- polar Pca2₁ HfO2 with cation-site Y and anion-site F fractions of 3.12% and 1.56% respectively, fully relaxed, one Hf31YO63F special quasirandom structure (SQS), single-domain, x_1 along the long axis and x_3 along P, with P referenced to fluorite: DFT (LDA) (remark: not checked against measurements) piezoelectric coefficient d33 -2.5 pm/V, piezoelectric coefficient d31 -1.4 pm/V, piezoelectric coefficient d32 -1.8 pm/V, piezoelectric coefficient d15 -1.6 pm/V, piezoelectric coefficient d24 7.4 pm/V, substrate-clamped piezoelectric response d33,f along c -3.62 pm/V
- Si (space group Fd-3m, #227), Be on Si's site at the Lomer edge dislocation, Burgers vector 1/2⟨110⟩, line along ⟨110⟩, glide plane (001), core structure: 5/7 ring, one defect per 15.4 Å of line: HSE06 on r2SCAN geometries (remark: not checked against measurements; the crystal between the cell's cores is strongly sheared) ground-state charge of the core-segregated defect with EF at the middle of the band gap -2 e, equilibrium charge state q in the bulk for EF = E_VBM + Eg/2 -2 e, (0/-2) transition level above the bulk valence band maximum for the defect at the dislocation core 0.53 eV, bulk defect level (0/-1) above Ev 0.12 eV, bulk defect level (-1/-2) above Ev 0.40 eV
- polar o-phase (Pca21) Hf0.5Zr0.5O2 (100) film with 6 layers of metal ions and vacuum on both sides, polar axis: c, ordering: alternate Hf and Zr planes, adsorbate loading per face: 2 H2O per 26 Å²: r2SCAN on r2SCAN+rVV10 geometries (remark: not checked against measurements; sensitive to the arrangement of H) vacuum-level shift on going from the negatively to the positively polarised face -0.36 eV
- amorphous gallium zinc oxide with an atomic Ga:Zn ratio of 5:1, Ga atom (bonded to 4 O at 1.81 to 1.88 Å) (the 2nd highest in coupling of 4 such), non-defective cell, melt-quench realization 6: LAK on r2SCAN geometries (remark: such values missed their lab check; a learned potential made the glass) ⁷¹Ga quadrupolar coupling constant C_Q 14.2 MHz
- HfC (space group Fm-3m, #225), interstitial Mg diffusion: RPBE on r2SCAN geometries (remark: not checked against measurements) migration energy for three-dimensional diffusion 1.49 eV, transition-state solution energy of Mg, highest saddle, vs. elemental bulk Mg 9.20 eV
- o-HfO2 (space group Pca21, #29), (N_{O}–H_{i}) defect complex, charge -1, spin 1/2, on the O site with 3 Hf at a mean 2.10 Å, about C1 symmetry, nucleus: Hf with 7 O at 2.06 to 2.22 Å, 3.54 Å from the atom with the most spin: hybrid DFT (HSE06) (remark: this charge is never the stable one; the electron may be partly the host's own) atomic spin population (Voronoi partitioning) 0.022 electrons, s-orbital spin population in the atom's PAW sphere 0.001 electrons, d-orbital spin population in the atom's PAW sphere 0.021 electrons
- α-Al2O3, (C_{Al}–Ca_{Al}) defect complex, charge -3, spin 1/2, about C1 symmetry, nucleus: Al with 3 O at 1.77 to 1.86 Å and 1 C at 2.04 Å, 2.04 Å from the atom with the most spin: hybrid DFT (HSE06) (remark: the isotropic part lacks core polarization) a_iso(²⁷Al) 23.2 MHz, axial part b of the aluminum-27 hyperfine interaction (A∥ = A_iso + 2b) 3.74 MHz
- α-cristobalite SiO2(101) slab bearing 4.9 single silanols (≡Si-OH) per square nanometer of surface, band of the antisymmetric Mo-Cl stretch of Cl bonded to Mo (the higher in wavenumber of 2 such; one mode per cell) at the reacting site before the step O-MoCl4* + AlEt3 → O-MoEtCl3* + AlEt2Cl (earlier: MoCl5 binds at O-H and loses Cl as HCl), 1.6 nm² supercell: DFT-PBEsol (remark: not checked against measurements) IR intensity per cell with the field normal to the surface 0.2 km/mol
- Ru (space group P63/mmc, #194), free-standing 0.68 nm thick (11-20) film, slab of 5 atomic layers, ordered H adlayer (5 atoms/nm²) on the top surface: RPBE on rescaled r2SCAN geometries (remark: functionals differ widely on its moments) maximum atomic magnetic moment 0.58 Bohr magnetons, algebraically smallest magnetic moment on any atom (largest moment defined as positive) -0.44 Bohr magnetons, signed sum of atomic magnetic moments in the 11-atom cell 0.30 Bohr magnetons
- A-type La2O3, point defect N_{O}, overall spin moment 1 μB when the defect charge is +2, 0 μB when it is +1: DFT (r2SCAN) (remark: one charge is never the lowest (negative U); this method missed its lab check) (2+/+) thermodynamic transition level above the valence band edge 1.31 eV, (2+/+) thermodynamic transition level below the conduction band edge 2.92 eV
- 2H-AlN, (B_{Al}–N_{i}) defect complex, charge +2, Cs symmetry, local vibrational mode: the 3rd highest of 5: DFT (r2SCAN) Δω_harm (¹¹B→¹⁰B at defect B) 12.5 cm-1, change in harmonic vibrational frequency on ¹⁵N labelling of the ¹⁴N atom of the defect -4.7 cm-1
- Co–CH3CH(CH3)NCHCNCH(CH3)CH3 bond cleavage, Co(CH3CH(CH3)NCHCNCH(CH3)CH3)* → Co* + CH3CH(CH3)NCHCNCH(CH3)CH3*, on Co/Si-terminated CoSi2 (110): rev-vdW-DF2 (remark: this method missed its lab check; an earlier saddle may be higher) forward activation barrier from the adsorbed reactant 0.23 eV
- near-interface V_O–F complex for Hf0.5Zr0.5O2/SiO2 on Si(001), 0.1 Å into a-Hf0.5Zr0.5O2 from interface 2 (first SiO2-Hf0.5Zr0.5O2 interface): HISS (remark: one site in one model; shallow levels aren't counted) Fermi-level-independent charge state within the band gap of Si 1 e
- tin-doped HfO2, orthorhombic, space group Pbcn (No. 60), 6.25% cation-site doping, in-plane lattice fixed to the polar phase's (001) plane at -2% biaxial strain, most stable orientation of this phase, one Hf30Sn2O64 special quasirandom structure: r2SCAN+rVV10 mean Bader charge on Sn atoms 2.62 e, mean Bader charge on Hf atoms 2.74 e, mean Bader charge on O atoms -1.37 e
- ZrSiO4 (space group I41/amd, #141), (Y_{Zr}–v_{O}) defect complex, charge 0, spin 1/2, about Cs symmetry, nucleus: O with 1 Si at 1.61 Å and 2 Zr at 2.23 to 2.25 Å, 1.61 Å from the atom with the most spin: DD-PBE0 on HSE06 geometries (remark: this charge is never the stable one) isotropic ¹⁷O hyperfine constant A_iso -54.6 MHz, anisotropic ¹⁷O hyperfine coupling constant b (A∥ = a + 2b) -14.1 MHz, ¹⁷O CQ 3.49 MHz, atomic spin population (Voronoi partitioning) 0.088 electrons
- S migration (outward) at PtSi(011) (Si termination), axes b < a < c, 1.3 S atoms/nm², from its most stable site up to 2.37 Å deep to that on the surface: BEEF-vdW on rescaled rev-vdW-DF2 geometries (remark: not checked against measurements; a host atom moved far off its site; metastable, as a structure with a displaced host atom lies lower; the saddle leads to a state with a displaced host atom) overall energy barrier without zero-point correction 0.06 eV